Crystal; Theory; Remark; Result
Fm-3m CaO(100) on Fdd2 Ag2O3(010); r²SCAN+rVV10; -; "work of separation (WoS) 1.71 J/m²; minimum interfacial distance 2.14 Å; potential step due to the interface dipole -2.26 eV"
PbSe(100) with a ThTe(100) overlayer; r²SCAN+rVV10; -; "minimum interfacial distance 2.95 Å; potential step due to the interface dipole -0.104 eV"
P63/mcm Y5Si3(10-10) on C2/m HgCdO2(100); r²SCAN+rVV10; -; "minimum interfacial distance 2.06 Å; potential step due to the interface dipole -1.21 eV"
P63/mmc Hf2S(10-12) on P2/c MgWO4(11-1); r²SCAN+rVV10 with HSE06 band edges; this method failed a lab check: a barrier's change between two metals on one substrate; "ΦBn 0.242 eV; ΦBp 4.57 eV"
LaOS(111) with a TiSi(001) overlayer; r²SCAN+rVV10; this method failed a lab check: work of separation; work of separation (WoS) 1.58 J/m²
I-42d ZnSnP2(110) on P-43m Cu3NbSe4(110); r²SCAN+rVV10 with HSE06 band edges; -; "valence-band edge of ZnSnP2 above that of Cu3NbSe4 0.0272 eV; conduction-band edge of ZnSnP2 above that of Cu3NbSe4 -0.404 eV"
SrS(100) with a Pt(100) overlayer; r²SCAN+rVV10; -; "minimum interfacial distance 2.34 Å; potential step due to the interface dipole 2.56 eV"
Bi2SiO5(110) with a SrTiO3(110) overlayer; r²SCAN+rVV10; -; "work of separation (WoS) 1.14 J/m²; minimum interfacial distance 2.10 Å; potential step due to the interface dipole 0.950 eV"